r2SCAN+SOC gives hexagonal Ti6CuAl2 [#189] a calculated band gap of 0.0 eV.
r2SCAN gives trigonal ScInW2O8 [#164] an energy of formation of -2.5 eV/atom.
r2SCAN gives a (110) film of Ti6C5 (about 9 Å thick, with Zr for the outermost Ti) a density of states within about 0.2 eV of the Fermi level of 0.427 states/eV per atom.
r2SCAN gives monoclinic Mg3CdHf4Pt6 [#6] a mean distance from Mg to its 11 nearest neighbours of 2.965 Å and a mean distance from Cd to its 11 nearest neighbours of 2.958 Å.
HSE12+SOC predicts that a (110) film of hafnium oxide (HfO2) (about 11 Å thick) has an ionization energy of 6.9 eV.
r2SCAN predicts that a neutral Mo-on-Si antisite (next to 1 Mo, 5 Si and 4 Zr) in orthorhombic Zr2MoSi6 [#21] (36-atom cell, from the pure elements) has a defect formation energy of 2.4 eV.
PBEsol gives GeSi13 [Cm] a lattice constant a of 16.81 Å, a lattice constant b of 3.861 Å and a lattice constant c of 9.448 Å.
r2SCAN+SOC gives the neutral Zr vacancy in trigonal ZrTa3Al2C2 [#156] (32-atom cell) a density of states within about 0.4 eV of the Fermi level of 0.305 states/eV per atom.